F on O's site next to Zr on Si's site in α-quartz SiO2 (space group P3221) (charge +1, atom: Zr with 6 O at 1.90 to 2.83 Å, part of the defect) was studied in r2SCAN ΔSCF (remark: such values missed their lab check, which had only other elements), where its Zr 3d core-level binding energy shift relative to substitutional Zr on the Si site in charge state 0 equals 1.59 eV, its initial-state contribution to the Zr 3d core-level shift relative to substitutional Zr on the Si site in charge state 0 equals 1.74 eV and its core-hole screening contribution to the Zr 3d binding-energy shift with respect to substitutional Zr_Si with charge 0 equals -0.15 eV. Within r2SCAN + a Boltzmann size-effect model, NiSi (space group No. 59) ((001) top surface, current in that plane and perpendicular to [100], single crystal with fully diffuse surfaces, with the a axis shorter than b) (remark: not checked against measurements; its bulk resistivity comes from a calculation that missed its lab check) is found to have an electrical resistivity at T = 295 K for a square cross-section interconnect line with 5 nm width of 41.5 μΩ·cm, an electrical resistivity at T = 295 K for a square cross-section interconnect line with 10 nm width of 25.9 μΩ·cm and an electrical resistivity at T = 295 K for a square cross-section interconnect line with 20 nm width of 17.9 μΩ·cm. Within optB88-vdW//rev-vdW-DF2, the SiBr3 adsorbate on Mo(111) (remark: the same calculation in rev-vdW-DF2 missed its lab check) is found to have an E_f [HBr(g)/SiH4(g)/H2(g) reference] of -5.41 eV. The C-N pair (C_O–N_O) in monoclinic HfO2 (charge +2, at a 3-fold site of O, C1 symmetry) was studied in HSE06 at r2SCAN's lattice, where its C–N bond length at the defect equals 1.233 Å. Within r2SCAN, a Ga atom (bonded to 4 O; 3.37 Å from the defect) at an O vacancy holding one H (charge +1; as H on metal; the missing O was bonded to 3 Ga; nearest metals Ga at 1.8 Å, Ga at 2.0 Å, Ga at 2.9 Å, Ga at 3.0 Å and Ga at 3.4 Å) in amorphous Ga2O3 (remark: not checked against measurements; a learned potential made the glass; without the cell's charged background, about 0.2 eV higher per unit of positive charge; with the core hole its sign may differ) is found to have an initial-state chemical shift of the Ga 1s binding energy from its mean in the defect-free film of 0.24 eV and a Ga 1s binding energy shift in the initial-state approximation, relative to the same atom without the defect of 0.11 eV. missing O atom with 2 H atoms added, near the boundary of amorphous SiO2 on amorphous InGaZnO4 (5.6 Å into the amorphous SiO2 from interface 1) was studied in HISS (remark: one site in one model; shallow levels aren't counted; the passivant doesn't stay bonded at the defect; includes a wider rearrangement of the stack), where its stable charge state at the VBM of amorphous InGaZnO4 equals 4 e and its thermodynamically stable charge state for EF at the a-InGaZnO4 CBM equals 2 e. the first transition state in the aqueous cleavage of the Si-F bond of Si(SiH3)3-F (a cluster model of silicon after a halogen's etch) by OH⁻ (6 further explicit waters, etchant at 1 mol/L, associative path; at this point: Si-O forms and H transfer) was studied in ωB97M-V/SMD//B3LYP-D4, where its Si-F Wiberg bond order (bond to the leaving group) equals 0.46, its net atomic charge of the silicon centre from intrinsic atomic orbitals equals 0.55 e, its intrinsic atomic orbital (IAO) charge of the departing fluorine equals -0.66 e and its WBI of the forming Si–O bond equals 0.26. Within CCSD(T)//ωB97X-D3(BJ), the gas-phase dissociation TeF3 → TeF2 + F (remark: not checked against measurements) is found to have an energy required to break the bond at T = 0 K of 3.23 eV. Within r2SCAN+rVV10, a perovskite cell of 8 SrTiO3 units with 6 of its titanium atoms replaced by hafnium (one quasi-random cell, stress-free, space group P21, pseudocubic axes a ≤ b ≤ c) (remark: not checked against measurements; the cell is polar, so this may be a frozen ferroelectric's response; omits the quantum motion that keeps real SrTiO3 non-polar; includes local shifts around the defects) is found to have a polarization P from ionic displacements and formal charges of 5.8 μC cm⁻². The initial uptake of (1-ethyl-1,4-cyclohexadiene)(ethylbenzene)ruthenium after the inhibitor acetylacetone (enol) (100 Pa; a full layer wherever it stays) on clean Ru(0001) compared with amorphous SiO2 with an OH density of 4.1 nm⁻² (precursor at 10 Pa) was studied in transition-state theory on rev-vdW-DF2//r2SCAN+rVV10 (no better than guessing on published processes) (remark: this method missed its lab check on sticking probabilities; first steps on ideal surfaces, not a film's selectivity; one patch of a glass that a learned potential made; the limits are for a further step that takes 1 s or no time; the reference surface relaxed to a lower form; the slab has a lower form; this approach missed its lab check on selectivity; uptake on Ru(0001) is rough; uptake on SiO2 is rough), where its lower limit of log10 of the uptake-rate ratio Ru(0001)/SiO2 at 150 °C equals -25.9, its lower limit of log10 of the uptake-rate ratio Ru(0001)/SiO2 at 250 °C equals -20.7, its lower limit of log10 of the uptake-rate ratio Ru(0001)/SiO2 at 350 °C equals -17.1, its log10(uptake rate on Ru(0001) / uptake rate on SiO2) at 150 °C, upper limit equals -19.8, its log10(uptake rate on Ru(0001) / uptake rate on SiO2) at 250 °C, upper limit equals -12.9 and its log10(uptake rate on Ru(0001) / uptake rate on SiO2) at 350 °C, upper limit equals -9.9. a slab model of the orthorhombic Pca21 ZrO2 (100) surface (free-standing, 6 cation layers) (polar axis c, with 2 HCl taken up on each face per 26 Å² cell) was studied in r2SCAN+rVV10 (remark: not checked against measurements; sensitive to the arrangement of H; the k-mesh can miss a band edge), where its ionization energy averaged over both surfaces equals 8.00 eV, its mean electron affinity of the two faces equals 4.43 eV and its theoretical bandgap energy (counting any surface states) equals 3.57 eV. bond scission in CCHCHCCHC* to give CHCCHCHC* and a carbon adatom on Rh(111) with a pre-existing oxygen adlayer of 6.0 atoms per nm² (1.01 nm² cell) was studied in optB88-vdW//rev-vdW-DF2 (remark: not checked against measurements), where its ΔE_rxn (species adsorbed separately) equals 0.47 eV. A Re substitutional on Si (Re_Si) in beta-Si3N4 (space group No. 176) (in its lowest form at each charge) was studied in HSE06 (remark: the supercell may bias an open shell's anisotropy; not checked against measurements), where its lowest eigenvalue of the elastic dipole tensor in charge state 0 (positive for lattice expansion) equals 4.6 eV, its P2 (q = 0), elastic dipole tensor eigenvalue with P1 ≤ P2 ≤ P3 (positive for expansion) equals 14.9 eV and its elastic dipole tensor, max. principal value (q = 0, > 0 for expansion) equals 18.1 eV. the gas-phase reaction Al(OEt)3 → Al(OH)(OEt)2 + C2H4 was studied in transition-state theory on PBE0-D3(BJ) (remark: not checked against measurements), where its log10 of the high-pressure-limit unimolecular rate constant k∞ in s⁻¹ at 200 °C equals -15.2, its log10 of the high-pressure-limit unimolecular rate constant k∞ in s⁻¹ at 300 °C equals -10.0 and its log10 of the high-pressure-limit unimolecular rate constant k∞ in s⁻¹ at 400 °C equals -6.4. gaseous Sn(tBu) (name: (tert-butyl)tin) was studied in binary-encounter-Bethe (BEB) theory on Hartree-Fock orbitals with an ωB97M-V threshold (remark: not checked against measurements), where its electron-impact ionization rate constant (Maxwellian EEDF, Te = 2 eV) equals 1.7e-15 m³/s, its electron-impact ionization rate constant (Maxwellian EEDF, Te = 3 eV) equals 7.9e-15 m³/s, its electron-impact ionization rate constant (Maxwellian EEDF, Te = 5 eV) equals 3.4e-14 m³/s and its electron-impact ionization rate constant (Maxwellian EEDF, Te = 10 eV) equals 1.4e-13 m³/s. Within rev-vdW-DF2, the reaction C2H2* → 2 CH* on Al-terminated Al3Ta(110) (remark: not checked against measurements) is found to have a ΔE_rxn (species adsorbed separately) of 0.13 eV. Within RPBE-D3//r2SCAN+rVV10, HCl on the clean TiO2-terminated tetragonal SrTiO3(001) surface (coverage 0.83 per nm², intact) (remark: not checked against measurements; the real surface's reconstruction is left out; at best metastable, as a reacted form is lower in r2SCAN+rVV10) is found to have an Ead (negative values indicate attraction to the surface) of -0.20 eV. Within transition-state theory on r2SCAN+rVV10, the reaction Ru(cymene)(chd) → C16H21Ru* + H* (by C-H scission; Ru(cymene)(chd) = (1,3-cyclohexadiene)(p-cymene)ruthenium) at a full inhibitor layer of bis(dimethylamino)dimethylsilane (bound by SiMe2(NMe2)2 → SiC6H17N2* + ½ H2; 1.9 per nm²) on bare Ru(0001) (1.57 nm² cell, gas at 10 Pa) (remark: not checked against measurements; an unconfirmed saddle; the inhibitors move aside, over an unknown barrier; with estimated vibrations) is found to have an Arrhenius activation energy Ea with the adsorbed state as initial state, T = 250 °C of 1.76 eV, a lg(A/s⁻¹) for the forward reaction of the adsorbed reactant, T = 250 °C of 12.3, a decadic logarithm of the rate coefficient in s⁻¹ for reaction out of the adsorbed state at 250 °C of -4.6, a lg(k_rev/s⁻¹), T = 250 °C of 6.0 and a log10 of the reactive sticking probability at 250 °C of -17.1. An isolated 1.83 nm thick (001) slab of AlTi (space group No. 123) (indices of the four-atom cell, 9 atomic layers, both faces Al-terminated, 300 K, current along [1-10]) was studied in r2SCAN (remark: not checked against measurements), where its ballistic conductance per unit width at E − EF = -0.2 eV equals 17.2 G₀/nm, its ballistic conductance per unit width at E − EF = -0.1 eV equals 16.5 G₀/nm, its ballistic conductance per unit width at E − EF = +0.1 eV equals 14.4 G₀/nm and its ballistic conductance per unit width at E − EF = +0.2 eV equals 12.3 G₀/nm. Ir on Co's site in Co (space group Fm-3m) was studied in PBEsol (remark: the same calculation in RPBE missed its lab check), where its principal value of the isotropic elastic dipole tensor, P (positive = expansive) equals 7.4 eV. heavily doped InP (F-43m) with 3.12% substitution of P by O ([O] = 6.1×10²⁰ cm⁻³) (periodic array of neutral dopants, at the undoped r2SCAN+rVV10 lattice, site symmetry -43m) was studied in r2SCAN (remark: not checked against measurements), where its mean nearest-neighbour distance of oxygen equals 2.304 Å, its displacement of the O atom from its ideal lattice site equals 0.00 Å and its avg. NN bond length of the replaced host atom (undoped) equals 2.549 Å. An O atom (bonded to 3 In; 2.52 Å from the defect) at an O vacancy holding one H (charge -1; as H on metal; the missing O was bonded to 4 In; nearest metals In at 1.8 Å, In at 2.0 Å, In at 2.6 Å, In at 2.8 Å and In at 3.4 Å) in a-InGaZnO (In:Ga:Zn = 4:1:1) was studied in HSE06 on r2SCAN geometries (remark: such values missed their lab check; a learned potential made the glass; it may ionize in a larger cell; metals trap two of the electrons, and in HSE06 such forms are almost never as stable as charge +1), where its ¹⁷O NMR quadrupolar coupling parameter C_Q equals 5.05 MHz. The reaction Hf(NEtMe)4 → C12H31HfN4* + H* (by C-H scission, on the surface's metal atoms; Hf(NEtMe)4 = tetrakis(ethylmethylamido)hafnium) on TiN(100) (clean surface) (1.16 nm² cell, gas at 10 Pa) was studied in transition-state theory on optB88-vdW//r2SCAN+rVV10 (remark: r2SCAN+rVV10 missed its lab check on sticking probabilities; assumes that the H is carried off; crowded by its periodic images), where its log₁₀ of the net reaction rate per surface site (s⁻¹) at 150 °C, side reactions ignored equals 0.8, its log₁₀ of the net reaction rate per surface site (s⁻¹) at 250 °C, side reactions ignored equals 3.1, its log₁₀ of the net reaction rate per surface site (s⁻¹) at 350 °C, side reactions ignored equals 3.9 and its log₁₀ of the net reaction rate per surface site (s⁻¹) at 450 °C, side reactions ignored equals 3.1. SnAuCu (space group No. 139) was studied in RPBE (remark: not checked against measurements), where its electron-phonon mass enhancement parameter λ equals 0.562, its λtr along the a axis equals 0.576, its λtr,c equals 0.532 and its ωln (log-averaged phonon frequency) equals 6.33 meV. SnNb2C MAX phase (r2SCAN structure) was studied in r2SCAN, where its ballistic-limit conductance per cross-sectional area, current crossing the (0001) plane equals 0.462 ×10¹⁵ S/m², its ballistic-limit conductance per cross-sectional area, current crossing the (10-10) plane equals 0.721 ×10¹⁵ S/m², its ballistic-limit conductance per cross-sectional area, current crossing the (11-20) plane equals 0.708 ×10¹⁵ S/m² and its ballistic-limit conductance per cross-sectional area, current crossing the (10-11) plane equals 0.714 ×10¹⁵ S/m². The ligand transfer F* + Sn(acac)2 → acac* + SnF(acac), which hands acac to a top In atom (originally bonded to 6 F) on (01-12) surface of InF3 (1.17 nm² cell) was studied in r2SCAN+rVV10 (remark: not checked against measurements), where its net reaction energy including product desorption, relative to the separated reactants equals -0.64 eV. An O atom (bonded to 2 In, 1 Ga and 1 Zn; 2.45 Å from the defect) at an O vacancy (charge +2; the missing O was bonded to 2 In and 2 Ga; nearest metals Ga at 2.0 Å, Ga at 2.3 Å, In at 2.5 Å, In at 2.5 Å and Ga at 3.0 Å) in InGaZnO4 quenched into the amorphous state at 3 K ps⁻¹ was studied in r2SCAN (remark: not checked against measurements; a learned potential made the glass; without the cell's charged background, about 0.2 eV higher per unit of positive charge; with the core hole its sign may differ), where its initial-state chemical shift of the O 1s binding energy from its mean in the defect-free film equals -0.13 eV and its O 1s binding energy shift in the initial-state approximation, relative to the same atom without the defect equals -0.19 eV. Within r2SCAN, an In atom (bonded to 5 O; to 6 O without the defect; 2.61 Å from the defect) at an O vacancy (charge +2; the missing O was bonded to 3 In; nearest metals In at 1.9 Å, In at 2.1 Å, In at 2.6 Å, Zn at 2.9 Å and Zn at 3.3 Å) in In-Zn-O in the amorphous phase (In:Zn at. ratio 1:1) (remark: such values missed their lab check, which had only other elements; a learned potential made the glass) is found to have a C_Q (e²qQ/h) of ¹¹⁵In of -167 MHz and an electric field gradient asymmetry parameter of 0.22. Within HSE06, Se-substitutional Br in freestanding ML 2H-MoSe2 (remark: a charge is only barely stable; such values missed their lab check) is found to have a (0/-1) thermodynamic transition level above the valence band edge of 1.94 eV, a (0/-1) thermodynamic transition level below the conduction band edge of 0.04 eV and a (0/-1) charge transition level relative to the vacuum level of -3.78 eV. Within r2SCAN, oxygen vacancy (V_O) close to the interface between amorphous Al2O3 and amorphous InGa3Zn2O8 (1.3 Å into the amorphous Al2O3 from interface 2, total charge 0, reaction: the O vacancy + H2 → 2 H on its cations) (remark: one path at one site in one model; only H's modes are counted; not checked against measurements) is found to have a ZPE(TS) − ZPE(initial state), H isotope of -0.087 eV, a ZPE(TS) − ZPE(initial state), D isotope of -0.062 eV, a zero-point correction to the reverse barrier with hydrogen of -0.066 eV, a zero-point energy correction to the reverse barrier for deuterium of -0.047 eV, a ZPE correction to ΔE_rxn with ordinary hydrogen (protium) of -0.021 eV and a zero-point energy contribution to ΔE of reaction, with deuterium of -0.015 eV. the O-site N dopant in amorphous InGaZnO (In/Ga/Zn = 1/2/1) (at an O site originally bonded to Zn at 1.87 Å, Zn at 1.91 Å, In at 1.99 Å) was studied in HISS (remark: a learned potential made the glass; not checked against measurements, and a related check on crystals missed; one site in one model; includes a lasting rearrangement of the glass), where its (+1/-1) thermodynamic transition level below the conduction band edge equals 1.25 eV and its (+1/-1) thermodynamic transition level above the valence band edge equals 2.57 eV. Within RPBE on rescaled r2SCAN geometries, an isolated 1.15 nm thick (111) slab of Nb (space group No. 229) (12 atomic layers) (remark: this method missed its lab check on elements' work functions) is found to have a work function Φ of 3.69 eV.